First-principles data

Mg$_3$S$_2$Te$_4$Zn$_3$ in P1
functional: rMGGAC
calculated band gap: 2.39 eV

BeOsSn in I4mm
functional: MACE-MPA-0 (machine-learned potential)
bulk modulus: 221 GPa

AuCu$_3$ in Pmmm
functional: DFT-PBEsol
remark: without LO-TO splitting
highest zone-center phonon frequency: 230 cm⁻¹

ZrGaAl in P4/nmm
functional: vdW-DF-cx
formation energy: -0.54 eV per atom

GaIr$_2$Ni in P4/mmm
functional: DFT-HSE06
bulk modulus: 279 GPa

B2 AlRh, ε$_{biax}$ = -2% in the (111) plane
functional: DFT-PBEsol
lowest optical phonon at the zone centre (negative if imaginary): 271.1 cm⁻¹

SrAlGaTe4 in I222
functional: DFT-r2SCAN
mean electronic relative permittivity: 7.133
long-wavelength refractive index (mean over directions): 2.671

SiSn in P63mc
functional: GFN1-xTB (tight binding)
lowest optical phonon at the zone centre (negative if imaginary): 21.88 cm⁻¹

AuGaSe2 in I-42d, on the lattice of AgGaSe2
functional: DFT-r2SCAN
calculated band gap: 0.00 eV

BaCuMg in P$\bar{6}$m2
functional: DFT-r2SCAN
density of states within about 0.2 eV of the Fermi level: 0.668 states/eV per atom
mean Fermi velocity: 4.956 10⁵ m/s
Drude plasma energy (mean over directions): 4.197 eV
Drude plasma energy (in the basal plane): 4.532 eV
Drude plasma energy (along c): 3.428 eV
resistivity times mean free path, ρλ (mean over directions): 18.10 10⁻¹⁶ Ω m²

Cu$_5$Sb in C2/m
functional: DFT-PBEsol
volume: 13.1 Å³ per atom

LaPtSi in I4$_1$md, ε$_{biax}$ = -1.5% in the (001) plane
functional: DFT-HSE06
lowest optical phonon at the zone centre (negative if imaginary): 70.23 cm⁻¹